NiCuSb2 (P-3m1, #164) (single-crystalline, specularity parameter p = 0, average over crystal orientations) was studied in r²SCAN + a Boltzmann size-effect model (remark: not checked against measurements; its bulk resistivity comes from a calculation that missed its lab check), where its square-wire resistivity at 295 K and 5 nm linewidth equals 34.2 μΩ-cm, its square-wire resistivity at 295 K and 10 nm linewidth equals 21.9 μΩ-cm, its square-wire resistivity at 295 K and 20 nm linewidth equals 15.6 μΩ-cm and its square-wire resistivity at 295 K and 50 nm linewidth equals 11.9 μΩ-cm.
Within PBEsol + a Boltzmann size-effect model, β-WB (single-crystalline, specularity parameter p = 0, average over crystal orientations) (remark: not checked against measurements; its bulk resistivity comes from a calculation that missed its lab check) is found to have a square-wire resistivity at 295 K and 5 nm linewidth of 27.7 μΩ-cm, a square-wire resistivity at 295 K and 10 nm linewidth of 20.3 μΩ-cm, a square-wire resistivity at 295 K and 20 nm linewidth of 16.6 μΩ-cm and a square-wire resistivity at 295 K and 50 nm linewidth of 14.5 μΩ-cm.
Within r²SCAN + a Boltzmann size-effect model, CrB-type VB (single-crystalline, (011) top surface, in-plane current with I ⟂ [100], specularity parameter p = 0 at all surfaces) (remark: not checked against measurements; its bulk resistivity comes from a calculation that missed its lab check) is found to have a square-wire resistivity at 295 K and 5 nm linewidth of 29.6 μΩ-cm, a square-wire resistivity at 295 K and 10 nm linewidth of 19.2 μΩ-cm and a square-wire resistivity at 295 K and 20 nm linewidth of 13.8 μΩ-cm.
Within r²SCAN + a Boltzmann size-effect model, LiPdIn2 (Fm-3m) ((001) top surface, current in that plane and perpendicular to [110], single crystal with fully diffuse surfaces) (remark: not checked against measurements; its bulk resistivity comes from a calculation that missed its lab check) is found to have a square-wire resistivity at 295 K and 5 nm linewidth of 36.1 μΩ-cm, a square-wire resistivity at 295 K and 10 nm linewidth of 22.6 μΩ-cm and a square-wire resistivity at 295 K and 20 nm linewidth of 15.7 μΩ-cm.
fcc Ca (single-crystalline, (110) top surface, in-plane current with I ⟂ [1-10], specularity parameter p = 0 at all surfaces) was studied in r²SCAN + a Boltzmann size-effect model (remark: not checked against measurements), where its square-wire resistivity at 295 K and 5 nm linewidth equals 39.3 μΩ-cm, its square-wire resistivity at 295 K and 10 nm linewidth equals 22.4 μΩ-cm and its square-wire resistivity at 295 K and 20 nm linewidth equals 13.9 μΩ-cm.
lithium-intercalated graphite (LiC6) (single-crystalline, specularity parameter p = 0, average over crystal orientations) was studied in r²SCAN + a Boltzmann size-effect model (remark: not checked against measurements; its bulk resistivity comes from a calculation that missed its lab check), where its square-wire resistivity at 295 K and 5 nm linewidth equals 53.9 μΩ-cm, its square-wire resistivity at 295 K and 10 nm linewidth equals 30.8 μΩ-cm, its square-wire resistivity at 295 K and 20 nm linewidth equals 18.8 μΩ-cm and its square-wire resistivity at 295 K and 50 nm linewidth equals 11.3 μΩ-cm.
Cu2Sb (P4/nmm) ((111) top surface, current in that plane and perpendicular to [1-10], single crystal with fully diffuse surfaces) was studied in r²SCAN + a Boltzmann size-effect model (remark: not checked against measurements; its bulk resistivity comes from a calculation that missed its lab check), where its square-wire resistivity at 295 K and 5 nm linewidth equals 39.9 μΩ-cm, its square-wire resistivity at 295 K and 10 nm linewidth equals 25.1 μΩ-cm and its square-wire resistivity at 295 K and 20 nm linewidth equals 17.6 μΩ-cm.
Within r²SCAN + a Boltzmann size-effect model, LiBi (P4/mmm) ((100) top surface, current along [010], single crystal with fully diffuse surfaces) (remark: not checked against measurements; its bulk resistivity comes from a calculation that missed its lab check) is found to have a square-wire resistivity at 295 K and 5 nm linewidth of 16.0 μΩ-cm, a square-wire resistivity at 295 K and 10 nm linewidth of 12.9 μΩ-cm and a square-wire resistivity at 295 K and 20 nm linewidth of 11.4 μΩ-cm.
Within RPBE + a Boltzmann size-effect model, ScGe2 (Cmcm, #63) (single-crystalline, specularity parameter p = 0, average over crystal orientations) (remark: not checked against measurements; its bulk resistivity comes from a calculation that missed its lab check) is found to have a square-wire resistivity at 295 K and 5 nm linewidth of 49.0 μΩ-cm, a square-wire resistivity at 295 K and 10 nm linewidth of 34.8 μΩ-cm, a square-wire resistivity at 295 K and 20 nm linewidth of 27.7 μΩ-cm and a square-wire resistivity at 295 K and 50 nm linewidth of 23.8 μΩ-cm.
Within PBEsol + a Boltzmann size-effect model, rock-salt TiC (Fm-3m, #225) (single-crystalline, specularity parameter p = 0, average over crystal orientations) (remark: not checked against measurements; its bulk resistivity comes from a calculation that missed its lab check) is found to have a square-wire resistivity at 295 K and 5 nm linewidth of 59.2 μΩ-cm, a square-wire resistivity at 295 K and 10 nm linewidth of 35.9 μΩ-cm, a square-wire resistivity at 295 K and 20 nm linewidth of 23.9 μΩ-cm and a square-wire resistivity at 295 K and 50 nm linewidth of 16.6 μΩ-cm.
Within r²SCAN + a Boltzmann size-effect model, CaAg (Cmcm, #63) (single-crystalline, (110) top surface, in-plane current with I ⟂ [001], specularity parameter p = 0 at all surfaces) (remark: not checked against measurements; its bulk resistivity comes from a calculation that missed its lab check) is found to have a square-wire resistivity at 295 K and 5 nm linewidth of 50.3 μΩ-cm, a square-wire resistivity at 295 K and 10 nm linewidth of 32.3 μΩ-cm and a square-wire resistivity at 295 K and 20 nm linewidth of 22.8 μΩ-cm.
Within RPBE + a Boltzmann size-effect model, L10 CuAu (P4/mmm, #123) ((111)-oriented single crystal, current direction [1-10], completely diffuse boundary scattering at the surfaces) (remark: not checked against measurements; its bulk resistivity comes from a calculation that missed its lab check; the lattice has imaginary phonons at 295 K in one or more functionals) is found to have a square-wire resistivity at 295 K and 5 nm linewidth of 20.3 μΩ-cm, a square-wire resistivity at 295 K and 10 nm linewidth of 11.7 μΩ-cm and a square-wire resistivity at 295 K and 20 nm linewidth of 7.39 μΩ-cm.
Within r²SCAN + a Boltzmann size-effect model, Cu2TiAl (Fm-3m) ((001) top surface, current along [110], single crystal with fully diffuse surfaces) (remark: not checked against measurements; its bulk resistivity comes from a calculation that missed its lab check) is found to have a square-wire resistivity at 295 K and 5 nm linewidth of 40.2 μΩ-cm, a square-wire resistivity at 295 K and 10 nm linewidth of 27.0 μΩ-cm and a square-wire resistivity at 295 K and 20 nm linewidth of 20.7 μΩ-cm.
Within r²SCAN + a Boltzmann size-effect model, CsCl-type NiAl (single-crystalline, specularity parameter p = 0, average over crystal orientations) (remark: not checked against measurements; its bulk resistivity comes from a calculation that missed its lab check) is found to have a square-wire resistivity at 295 K and 5 nm linewidth of 21.0 μΩ-cm, a square-wire resistivity at 295 K and 10 nm linewidth of 13.4 μΩ-cm, a square-wire resistivity at 295 K and 20 nm linewidth of 9.48 μΩ-cm and a square-wire resistivity at 295 K and 50 nm linewidth of 6.96 μΩ-cm.
Within RPBE + a Boltzmann size-effect model, SrPd5 (P6/mmm) (averaged over orientations, single crystal with fully diffuse surfaces) (remark: not checked against measurements; its bulk resistivity comes from a calculation that missed its lab check) is found to have a square-wire resistivity at 295 K and 5 nm linewidth of 46.1 μΩ-cm, a square-wire resistivity at 295 K and 10 nm linewidth of 34.0 μΩ-cm, a square-wire resistivity at 295 K and 20 nm linewidth of 27.9 μΩ-cm and a square-wire resistivity at 295 K and 50 nm linewidth of 24.3 μΩ-cm.
SrCu2Si2 (I4/mmm) ((001) top surface, current along [100], single crystal with fully diffuse surfaces) was studied in r²SCAN + a Boltzmann size-effect model (remark: not checked against measurements; its bulk resistivity comes from a calculation that missed its lab check), where its square-wire resistivity at 295 K and 5 nm linewidth equals 42.5 μΩ-cm, its square-wire resistivity at 295 K and 10 nm linewidth equals 26.6 μΩ-cm and its square-wire resistivity at 295 K and 20 nm linewidth equals 18.6 μΩ-cm.
Within r²SCAN + a Boltzmann size-effect model, ScNi (Pm-3m) ((110) top surface, current in that plane and perpendicular to [001], single crystal with fully diffuse surfaces) (remark: not checked against measurements; its bulk resistivity comes from a calculation that missed its lab check) is found to have a square-wire resistivity at 295 K and 5 nm linewidth of 23.3 μΩ-cm, a square-wire resistivity at 295 K and 10 nm linewidth of 15.5 μΩ-cm and a square-wire resistivity at 295 K and 20 nm linewidth of 11.6 μΩ-cm.
MnP-type NiSi (Pnma) ((111) top surface, current in that plane and perpendicular to [1-10], single crystal with fully diffuse surfaces) was studied in r²SCAN + a Boltzmann size-effect model (remark: not checked against measurements; its bulk resistivity comes from a calculation that missed its lab check), where its square-wire resistivity at 295 K and 5 nm linewidth equals 37.6 μΩ-cm, its square-wire resistivity at 295 K and 10 nm linewidth equals 23.2 μΩ-cm and its square-wire resistivity at 295 K and 20 nm linewidth equals 16.0 μΩ-cm.
Within PBEsol + a Boltzmann size-effect model, half-Heusler MgNiBi (single-crystalline, specularity parameter p = 0, average over crystal orientations) (remark: not checked against measurements; its bulk resistivity comes from a calculation that missed its lab check) is found to have a square-wire resistivity at 295 K and 5 nm linewidth of 31.7 μΩ-cm, a square-wire resistivity at 295 K and 10 nm linewidth of 20.6 μΩ-cm, a square-wire resistivity at 295 K and 20 nm linewidth of 14.9 μΩ-cm and a square-wire resistivity at 295 K and 50 nm linewidth of 11.6 μΩ-cm.
LiIrIn2 (Fm-3m, #225) (single-crystalline, specularity parameter p = 0, average over crystal orientations) was studied in RPBE + a Boltzmann size-effect model (remark: not checked against measurements; its bulk resistivity comes from a calculation that missed its lab check), where its square-wire resistivity at 295 K and 5 nm linewidth equals 30.3 μΩ-cm, its square-wire resistivity at 295 K and 10 nm linewidth equals 20.4 μΩ-cm, its square-wire resistivity at 295 K and 20 nm linewidth equals 15.4 μΩ-cm and its square-wire resistivity at 295 K and 50 nm linewidth equals 12.4 μΩ-cm.
SrAg2Ge2 (I4/mmm) ((001) top surface, current along [100], single crystal with fully diffuse surfaces) was studied in r²SCAN + a Boltzmann size-effect model (remark: not checked against measurements; its bulk resistivity comes from a calculation that missed its lab check), where its square-wire resistivity at 295 K and 5 nm linewidth equals 54.5 μΩ-cm, its square-wire resistivity at 295 K and 10 nm linewidth equals 34.7 μΩ-cm and its square-wire resistivity at 295 K and 20 nm linewidth equals 24.7 μΩ-cm.
CsCl-type ScCu (single-crystalline, (111) top surface, in-plane current with I ⟂ [10-1], specularity parameter p = 0 at all surfaces) was studied in r²SCAN + a Boltzmann size-effect model (remark: not checked against measurements; its bulk resistivity comes from a calculation that missed its lab check), where its square-wire resistivity at 295 K and 5 nm linewidth equals 42.0 μΩ-cm, its square-wire resistivity at 295 K and 10 nm linewidth equals 31.6 μΩ-cm and its square-wire resistivity at 295 K and 20 nm linewidth equals 26.8 μΩ-cm.
Li2PtGa (F-43m, #216) (single-crystalline, (111) top surface, in-plane current with I ⟂ [10-1], specularity parameter p = 0 at all surfaces) was studied in r²SCAN + a Boltzmann size-effect model (remark: not checked against measurements; its bulk resistivity comes from a calculation that missed its lab check), where its square-wire resistivity at 295 K and 5 nm linewidth equals 24.9 μΩ-cm, its square-wire resistivity at 295 K and 10 nm linewidth equals 16.5 μΩ-cm and its square-wire resistivity at 295 K and 20 nm linewidth equals 12.3 μΩ-cm.
Within PBEsol + a Boltzmann size-effect model, CsCl-type MgRh (single-crystalline, specularity parameter p = 0, average over crystal orientations) (remark: not checked against measurements; its bulk resistivity comes from a calculation that missed its lab check) is found to have a square-wire resistivity at 295 K and 5 nm linewidth of 20.1 μΩ-cm, a square-wire resistivity at 295 K and 10 nm linewidth of 12.5 μΩ-cm, a square-wire resistivity at 295 K and 20 nm linewidth of 8.61 μΩ-cm and a square-wire resistivity at 295 K and 50 nm linewidth of 6.32 μΩ-cm.
Within r²SCAN + a Boltzmann size-effect model, Cu3Al (Pmmn) ((010) top surface, current along [100], single crystal with fully diffuse surfaces, with the a axis shorter than b) (remark: not checked against measurements; its bulk resistivity comes from a calculation that missed its lab check) is found to have a square-wire resistivity at 295 K and 5 nm linewidth of 18.8 μΩ-cm, a square-wire resistivity at 295 K and 10 nm linewidth of 11.1 μΩ-cm and a square-wire resistivity at 295 K and 20 nm linewidth of 7.15 μΩ-cm.
Within r²SCAN + a Boltzmann size-effect model, Heusler Rh2CuSn (Fm-3m) ((110) top surface, current along [1-10], single crystal with fully diffuse surfaces) (remark: not checked against measurements; its bulk resistivity comes from a calculation that missed its lab check) is found to have a square-wire resistivity at 295 K and 5 nm linewidth of 34.4 μΩ-cm, a square-wire resistivity at 295 K and 10 nm linewidth of 19.7 μΩ-cm and a square-wire resistivity at 295 K and 20 nm linewidth of 12.1 μΩ-cm.
Au2ScAl (Fm-3m) ((111) top surface, current in that plane and perpendicular to [10-1], single crystal with fully diffuse surfaces) was studied in r²SCAN + a Boltzmann size-effect model (remark: not checked against measurements; its bulk resistivity comes from a calculation that missed its lab check; the phonons aren't converged; the lattice has imaginary phonons at 295 K in one or more functionals), where its square-wire resistivity at 295 K and 5 nm linewidth equals 64.1 μΩ-cm, its square-wire resistivity at 295 K and 10 nm linewidth equals 52.8 μΩ-cm and its square-wire resistivity at 295 K and 20 nm linewidth equals 47.4 μΩ-cm.
Within r²SCAN + a Boltzmann size-effect model, Al3Ir (P6_3/mmc, #194) (single-crystalline, (10-10) top surface, in-plane current with I ⟂ [-12-10], specularity parameter p = 0 at all surfaces) (remark: not checked against measurements; its bulk resistivity comes from a calculation that missed its lab check; the lattice has imaginary phonons at 295 K in one or more functionals) is found to have a square-wire resistivity at 295 K and 5 nm linewidth of 95.6 μΩ-cm, a square-wire resistivity at 295 K and 10 nm linewidth of 69.9 μΩ-cm and a square-wire resistivity at 295 K and 20 nm linewidth of 53.0 μΩ-cm.
hexagonal Laves phase ScOs2 (single-crystalline, specularity parameter p = 0, average over crystal orientations) was studied in RPBE + a Boltzmann size-effect model (remark: not checked against measurements; its bulk resistivity comes from a calculation that missed its lab check; the mean free path is too short for Boltzmann transport to be reliable), where its square-wire resistivity at 295 K and 5 nm linewidth equals 110 μΩ-cm, its square-wire resistivity at 295 K and 10 nm linewidth equals 95.3 μΩ-cm, its square-wire resistivity at 295 K and 20 nm linewidth equals 88.3 μΩ-cm and its square-wire resistivity at 295 K and 50 nm linewidth equals 84.3 μΩ-cm.
CaNi2Si2 (I4/mmm, #139) ((111)-oriented single crystal, current direction [1-10], completely diffuse boundary scattering at the surfaces) was studied in r²SCAN + a Boltzmann size-effect model (remark: not checked against measurements; its bulk resistivity comes from a calculation that missed its lab check), where its square-wire resistivity at 295 K and 5 nm linewidth equals 27.4 μΩ-cm, its square-wire resistivity at 295 K and 10 nm linewidth equals 20.7 μΩ-cm and its square-wire resistivity at 295 K and 20 nm linewidth equals 17.1 μΩ-cm.
Al5W (P6_322, #182) (single-crystalline, (10-11) top surface, in-plane current with I ⟂ [-12-10], specularity parameter p = 0 at all surfaces) was studied in r²SCAN + a Boltzmann size-effect model (remark: not checked against measurements; its bulk resistivity comes from a calculation that missed its lab check), where its square-wire resistivity at 295 K and 5 nm linewidth equals 74.6 μΩ-cm, its square-wire resistivity at 295 K and 10 nm linewidth equals 43.4 μΩ-cm and its square-wire resistivity at 295 K and 20 nm linewidth equals 27.7 μΩ-cm.
Within PBEsol + a Boltzmann size-effect model, beta-LiPb (Pm-3m) ((001) top surface, current along [100], single crystal with fully diffuse surfaces) (remark: not checked against measurements; its bulk resistivity comes from a calculation that missed its lab check; the phonons aren't converged; the lattice has imaginary phonons at 295 K in one or more functionals) is found to have a square-wire resistivity at 295 K and 5 nm linewidth of 20.7 μΩ-cm, a square-wire resistivity at 295 K and 10 nm linewidth of 16.6 μΩ-cm and a square-wire resistivity at 295 K and 20 nm linewidth of 14.6 μΩ-cm.